The (110) surface of Ti3FeRh2 (space group P4/mmm) (8.2 Å film) was studied in LDA (remark: doubtful: it includes the strain energy of another functional's geometry), where its surface energy γ equals 2.50 J/m2.
Within r2SCAN, Zr₄SiC₂ (space group Cmcm) is found to have a θD from the mean sound velocity of 536.1 K.